Computed values

NdNi2Ge2 in #139 was studied in GGA-PBEsol, where its formation energy equals -0.68 eV per atom.